First-principles data

r²SCAN+rVV10 gives CsCu2IBrCl (P21/m) a Cs 5p orbital occupancy per atom of 6.0, a band center ε_5p − E_VBM of occupied Cs states of -8.33 eV, a Cu 3d orbital occupancy per atom of 9.9, a band center ε_3d − E_VBM of occupied Cu states of -1.32 eV, an I 5p orbital occupancy per atom of 5.4 and a band center ε_5p − E_VBM of occupied I states of -3.57 eV.
DFT-r2SCAN gives Ir3InB2 (No. 51) an Ir 5d orbital occupancy per atom of 7.9, a band center ε_5d − E_F of occupied Ir states of -3.95 eV, an In 5s orbital occupancy per atom of 0.9, a band center ε_5s − E_F of occupied In states of -7.69 eV, an In 5p orbital occupancy per atom of 2.2 and a band center ε_5p − E_F of occupied In states of -5.11 eV.
DFT-r2SCAN predicts that Ca2Cu4Zn3Ga (No. 115) has a Ga 4p orbital occupancy per atom of 3.2 and a band center ε_4p − E_F of occupied Ga states of -2.67 eV.
DFT-r2SCAN gives Cr2FeNi (No. 47) a Cr 3d orbital occupancy per atom of 5.1, a band center ε_3d − E_F of occupied Cr states of -2.23 eV, a Fe 3d orbital occupancy per atom of 6.6, a band center ε_3d − E_F of occupied Fe states of -3.39 eV, a Ni 3d orbital occupancy per atom of 8.8 and a band center ε_3d − E_F of occupied Ni states of -2.37 eV.